Al1 C2 Hf4 Se1 (space group No. 187), (11$\bar{2}$0) slab, film thickness 8.3 Å by r2SCAN -> density of states within about 0.2 eV of the Fermi level 0.480 states/eV per atom
LaIn6 (space group P4/nbm), (100) surface, 9.8 Å film by PBEsol -> surface energy 0.83 J/m²
Ag2 Ge1 Hg1 S3 Te1 (space group No. 1) by LDA (remark: doubtful: it includes the strain energy of another functional's geometry) -> formation energy -0.19 eV per atom
Fe8 Ge1 Si3 Zr2 (space group No. 38) by HSE06 -> calculated band gap 0.00 eV